compound & symmetry & method & average surface energy γ$_{avg}$ of the Wulff particle [J/m^2] & surface area fraction of the dominant form on the equilibrium crystal shape [%] \\
\hline
Cs$_{2}$Rb$_{2}$Ge$_{4}$Nb$_{2}$O$_{15}$ & No. 5 & DFT (r2SCAN) & 0.36 & 69 \\